Simulation summary

Within r2SCAN+rVV10, SrZrO₃ (perovskite, 8 f.u. cell, 1 Sc in place of Zr, 1 F in place of O) (lowest in energy of the arrangements tried, cell shape and volume relaxed, space group P1) (remark: not checked against measurements) is found to have an average bond length at the Sr sites of 2.663 Å, a smallest nearest-neighbor distance around Sr of 2.502 Å, an effective co-ordination number of strontium of 7.7, a maximum atomic displacement of Sr relative to its ideal position of 0.20 Å, an average bond length at the Zr sites of 2.094 Å and a smallest nearest-neighbor distance around Zr of 1.972 Å.